- BaCaTi2O6 (Amm2), neutral O vacancy (3-fold site), 30-atom cell, from the pure elements: GGA-PBE energy of formation 5.0 eV
- intermetallic MgLa₆Al (P4/mmm, tetragonal), neutral La vacancy (V_La) (next to 2 Al, 8 La and 2 Mg), relative to the pure elements, supercell of 32 atoms: r²SCAN energy of formation 1.2 eV
- Mo₄SeS₃Te₄, neutral Mo vacancy (V_Mo) (next to 2 S, 1 Se and 3 Te) in a sheet, relative to the pure elements, supercell of 36 atoms: DFT-LDA (remark: doubtful: it includes the strain energy of another functional's geometry) energy of formation 4.8 eV
- Co₃NiSi₈ (cobalt nickel silicide) (Cmmm, orthorhombic), neutral Co antisite on the Si site (Co_Si) (next to 2 Co and 2 Ni), relative to the pure elements, supercell of 24 atoms: MACE-MPA-0 (machine-learned potential) energy of formation 0.8 eV
- bridgmanite (MgSiO3) (Pnma), neutral Si-on-Mg antisite, 40-atom cell, from the pure elements: GGA-PBEsol energy of formation 5.7 eV
- manganese monoxide (MnO) (R3̄m, rhombohedral), neutral interstitial Li (Liᵢ), 28-atom simulation cell, O-rich chemical potentials: GGA-PBEsol energy of formation 1.6 eV
- GeSiO₄ (Cmmm, orthorhombic), neutral Si vacancy (V_Si), relative to the pure elements, supercell of 24 atoms: r²SCAN+rVV10 energy of formation 15.4 eV
- Al₄GeSiS₁₀ (Pmn2₁, orthorhombic), neutral S self-interstitial (Sᵢ), relative to the pure elements, supercell of 32 atoms: GGA-PBE energy of formation 0.6 eV